Calculated properties

Formula; Space group; System; Method; Result
PdPtGe₂; Pmn2₁, #31; -; PBE; mean density of states in a window of roughly ±0.2 eV centred on EF 0.313 states/eV per atom
TiSnSe₄; -; two-dimensional (2D) nanosheet; PBE; WF 5.7 eV